First-principles data

Within r²SCAN, the Σ11(113)[1-10] symmetric tilt GB in fcc Ag is found to have a minimum Ag-Ag internuclear distance of 2.74 angstrom.